DFT results

rMS-RPBEl predicts that BaCaSi(010) surface (#62) (thickness t = 7.5 Å) has an ionization potential of 2.6 eV.

PBEsol gives BiGa3 (#194) a lattice constant a of 6.612 Å and a lattice constant c of 4.614 Å.

PET-OMAD-S (machine-learned potential) gives a neutral C vacancy (next to 4 Nb and 2 Ta) in TiNb2TaC4 (P4/mmm) (32-atom cell, from the pure elements) a formation energy of 0.4 eV.

LDA gives half-Heusler AuBiCa(110) surface (thickness t = 4.8 Å) an electron affinity of 3.0 eV.

Experiment gives undoped O3SnSr (Pnma) a band gap of 4.0 eV (approximate value). r2SCAN gives scandium at the tin position in O3SnSr (#74) (on 1 of 6 sublattice sites) a calculated widest gap near the Fermi level of 3.324 eV and a calculated gap between filled and empty levels of 0.000 eV.

LAK predicts that a neutral vacancy on the hydrogen sublattice in Ba8H2OSb4 (#139) (supercell of 30 atoms) has a net spin moment of the cell of 1 μB and a largest spin moment on one atom of 0.044 μB.

r2SCAN predicts that rhenium at the hafnium position in cotunnite HfO2 (#62) (on 1 of 8 sublattice sites) (remark: doubtful: differences from other cells or methods may come from unequal k-meshes, smearings or other settings) has a largest spin moment on one atom of 1.656 μB.

PBEsol gives Fe2Ge2Th(101) surface (#139) (thickness t = 7.5 Å) a density of states within about 0.2 eV of the Fermi level of 0.909 states/eV per atom.

BEEF-vdW predicts that C4MoTi3(100) surface (#139) (thickness t = 10.7 Å) has a density of states within about 0.2 eV of the Fermi level of 0.315 states/eV per atom.

HSE06 predicts that the (11-20) surface of V4AuAlC2 (P-6m2) (7.2 Å film) has a work function of 3.9 eV.

r2SCAN predicts that Hf3N(11-20) surface (#167) (thickness t = 11.0 Å) has a surface energy of 2.6 J/m2.

r2SCAN gives a neutral vacancy on the barium sublattice in BaCa3Pd (#221) (supercell of 40 atoms) a mean outward shift of the defect site's first shell of neighbours of -0.075 Å and a largest shift of a host atom of 0.075 Å.

HSE06 gives a neutral In vacancy in In2GaP2As (P-3m1) (24-atom cell) a density of states within about 0.4 eV of the Fermi level of 0.373 states/eV per atom.

PBEsol+DMFT predicts that iodine at the selenium position (site 6 of 8) in Se8Sn2TiV (#1) (on 1 of 16 sublattice sites) has a largest lasting moment of a d shell in the paramagnet of 1.356 μB and a largest instantaneous moment of a d shell of 2.184 μB.

LDA predicts that a neutral vacancy on the niobium sublattice in AlFeIrNb (#216) (supercell of 32 atoms) has a density of states within about 0.4 eV of the Fermi level of 0.619 states/eV per atom, a spin polarisation near the Fermi level of 29.99 %, a net spin moment of the cell of 2.709 μB and a largest spin moment on one atom of 0.443 μB.

N12-SX gives a neutral vacancy on the barium sublattice (12-fold site) in Ba2O7Ta2 (#63) (supercell of 44 atoms) (remark: doubtful: the moment doesn't fit the electron count, so bands are partly filled on this k-mesh) a calculated widest gap near the Fermi level of 4.258 eV, a calculated gap between filled and empty levels of 0.000 eV, a net spin moment of the cell of 0.500 μB and a largest spin moment on one atom of 0.164 μB.

r2SCAN+rVV10 gives Cs2CuMnI6 (I4/mmm) a magnetic moment of 0.4 μB/atom.

PET-OMat-S+D3(BJ) (machine-learned potential) gives HfZr4Se10 (C2/m) a bulk modulus of 41 GPa.

TPSS gives cubic AlAs(110) surface (thickness t = 12.1 Å) a surface energy of 0.7 J/m2.

SOGGA gives barium at the calcium position in BCaNPd (#129) (on 1 of 16 sublattice sites) (remark: doubtful: it includes the strain energy of another functional's geometry) a substitution energy of 1.1 eV.

r2SCAN gives Ni6Rh3Ta2V (#12) a Poisson's ratio (Hill average) of 0.290, a longitudinal speed of sound in a polycrystal of 5.886 km/s, a transverse speed of sound in a polycrystal of 3.198 km/s and an elastic Debye temperature of 457.2 K.

PBEsol predicts that a (101) film of Sc2Sb (about 7 Å thick, with Cu for the outermost Sc) has a mean distance to the nearest neighbour of 2.599 Å, a height between the outermost atoms of 4.006 Å and a distance from a replaced site to the nearest atom of the rest of the film of 2.572 Å.

r2SCAN gives bismuth at the phosphorus position in BGaP2 (#115) (on 1 of 16 sublattice sites) a substitution energy of 2.5 eV.

r2SCAN gives a sheet of Hf2NbTe6 a lattice constant a of 3.891 Å, a lattice constant b of 20.26 Å and a height between the outermost atoms of 3.562 Å.

PBEsol predicts that gallium at the germanium position (next to 4 Si) in Ge2Si7Sn3 (#8) (on 1 of 6 sublattice sites) has a density of states within about 0.4 eV of the Fermi level of 0.094 states/eV per atom.

PBEsol predicts that CuSb2Tb(100) surface (#129) (thickness t = 4.3 Å) has a work function of 3.9 eV.

r2SCAN+D3(BJ) gives a two-dimensional (2D) nanosheet of GeSbSe (#12) (2 monolayers) a calculated smallest direct gap of 0.942 eV.

r2SCAN+rVV10 gives O3PtSe (#11) an electron effective mass of 1.42 m_e.

HSE06 gives a neutral Ni vacancy in La2Ni2Sn (P4/mbm) (30-atom cell) a density of states within about 0.4 eV of the Fermi level of 0.530 states/eV per atom.

r2SCAN predicts that niobium at the molybdenum position in AgCl6Mo (#148) (on 1 of 4 sublattice sites) has a density of states within about 0.4 eV of the Fermi level of 0.304 states/eV per atom, a spin polarisation near the Fermi level of 96.39 %, a net spin moment of the cell of 3 μB and a largest spin moment on one atom of 0.959 μB.

LDA predicts that germanium at the gallium position in AgAsGa2Se2 (#119) (on 1 of 10 sublattice sites) (remark: doubtful: it includes the strain energy of another functional's geometry) has a substitution energy of 1.4 eV.

r2SCAN gives C5OTi6(010) surface (#12) (thickness t = 9.1 Å) a work function of 4.0 eV.